First-principles data

Q: What does HSE give for Pt on In's site in zinc-blende InP in F-43m (in its lowest form at each charge) (remark: the spin is unsure)?
A: The relaxation volume (charge state -1, electron reservoir at the VBM) is -14.1 Å³, the trace of the relaxation volume tensor for q = -1, EF at the CBM is -28.3 Å³, the min. slope of formation energy vs. (001) biaxial tensile strain across orientational variants of the defect, q = -1, EF = VBM is 17 meV/%, the max. slope of formation energy vs. (001) biaxial tensile strain across orientational variants of the defect, q = -1, EF = VBM is 76 meV/%, the minimum ∂E_form/∂ε over orientations, uniaxial tension along [110] with lateral relaxation, charge state -1, Fermi level at Ev is -25 meV/% and the upper limit over orientations of the formation energy vs. tensile strain slope, uniaxial stress along [110], charge -1, Fermi energy at the valence band edge is 42 meV/%.